First-principles data

With DFT-r2SCAN, we obtain for MoSi (Pnma) (no spin) a density of 7.36 g/cm³, a cohesive energy of 5.49 eV/atom and a states at Fermi level of 0.106 per eV per atom.
With r2SCAN+rVV10, we obtain for tetragonal Cu2 K2 S4 Ti1 (P42/mcm) a density of 3.30 g/cm³, an energy above competing phases of -60 meV/atom and a cohesive energy of 4.27 eV/atom.
With r2SCAN+U+rVV10, we obtain for orthorhombic Cl6 Cr1 Ni2 (Pnnm) a density of 3.55 g/cm³ and an energy above competing phases of 65 meV/atom.
Calculations on orthorhombic Cu3 Gd2 Ni1 (Pmc21) with DFT-PBE yield a density of 8.65 g/cm³, an energy above competing phases of 12 meV/atom, a cohesive energy of 4.06 eV/atom and a states at Fermi level of 0.65 per eV per atom.
With DFT-r2SCAN, we obtain for Sc2Ni2CuSi5 (Ibam) a density of 4.83 g/cm³, an energy above competing phases of 46 meV/atom, a cohesive energy of 5.07 eV/atom and a states at Fermi level of 0.22 per eV per atom.
In the lab, YOF (rhombohedral, R-3m) shows a density of 5.23 g/cm³ (powder, X-ray density, X-ray diffraction). Calculations on orthorhombic yttrium oxyfluoride (YOF) (Imma) with DFT-r2SCAN yield a density of 3.89 g/cm³ and a cohesive energy of 6.59 eV/atom.
Calculations on RbRu(CN)3 (Fm-3m) with r2SCAN+rVV10 yield a density of 3.17 g/cm³, an energy above competing phases of 5 meV/atom and a cohesive energy of 5.83 eV/atom.
Calculations on rhombohedral O6 U1 W1 (R-3) with DFT-r2SCAN yield a density of 7.24 g/cm³ and a cohesive energy of 6.53 eV/atom.
Calculations on tetragonal In1 K1 Te2 (I4/mcm) with r2SCAN+rVV10 yield a density of 5.01 g/cm³, an energy above competing phases of -98 meV/atom and a cohesive energy of 3.03 eV/atom.
With r2SCAN+U, we obtain for tetragonal Cs1 Mn1 O2 (I-42d) a density of 4.83 g/cm³ and a states at Fermi level of 0.32 per eV per atom.
With DFT-PBE, we obtain for tetragonal Nb4 Ru1 (I4/m) a density of 9.14 g/cm³, a cohesive energy of 7.12 eV/atom and a states at Fermi level of 0.67 per eV per atom.
With optB86b-vdW, we obtain for rhombohedral lithium antimonate (LiSbO3) (R-3) a density of 5.12 g/cm³ and an energy above competing phases of 23 meV/atom.